Computed values

crystal	case	theory	remark	O 1s core-level shift (CLS) from the line of O bound to Ru in gas-phase RuO$_{4}$ [eV]
Si(100)-(2×1):H,NH$_{2}$ with one of each on every dimer and all NH$_{2}$ along the same edge of the row	O atom (in O2Ru; bonded to Ru, and to 2 Si of the surface) of reacted RuO4 (split into ORu (on Si) and 3 × O (on Si)), coverage 0.85 per nm²	HSE06 ΔSCF on r²SCAN+rVV10 geometries	not checked against measurements; other products may be lower	-3.72